First-principles data

| Formula | Space group | Case | Method | Remark | Energy of formation [eV] |
|---|---|---|---|---|---|
| Ti3SiC2 | P63/mmc | neutral vacant titanium site, the lowest of the inequivalent Ti sites, reconstructed, with one Si atom moved from its own site to a site of Ti, removed Ti referred to the pure element | PBEsol on rescaled r2SCAN geometries | not checked against measurements | 5.1 |